First-principles data

| crystal | symmetry | case | theory | V/N [Å3/atom] |
|---|---|---|---|---|
| tetragonal GeSi2 | I-4m2 | +2.4% uniaxial strain parallel to [001] | PET-OMAD-S (machine-learned potential) | 21.0 |